## Lu2NbO8Ta in P2, in the Gd2TaNbO8 lattice
DFT (PBEsol) results
computed E_gap: 3.56 eV